DFT results

compound  symmetry  case  theory  summed spin population Σρ(B) [electrons]  summed spin population Σρ(Mg) [electrons]  summed spin population Σρ(N) [electrons]
h-BN  P63/mmc  B on N's site next to Mg on B's site, at the measured lattice, charge +2, spin 1/2, about Cs symmetry  hybrid DFT (HSE06)  0.74  0.07  0.20